{"formula": "InGa3Al2P6", "sg": "P1", "xc": "PBE", "unit-cell parameter a [Å]": 3.944, "unit-cell edge length b [Å]": 6.832, "unit-cell parameter c [Å]": 10.44}